Simulation summary

r²SCAN gives the (110) surface of Sc5S2 [C2/c] (11.0 Å film) a N(E) within ~0.2 eV of EF of 1.015 states/eV per atom.
MACE-MPA-0 (machine-learned potential) predicts that the TaTi₈ (110) surface [I4/mmm, tetragonal] (slab thickness = 18.4 Å) has a surface energy per unit area of 1.47 J m⁻².
GGA-PBEsol gives LiO₆Sr₃Ta [R-3c, rhombohedral] a length of lattice vector a of 9.747 Å and a c of 11.13 Å.
BEEF-vdW predicts that Yb3InC [Pm-3m] has a N(E) within ~0.4 eV of EF of 1.310 states/eV per atom.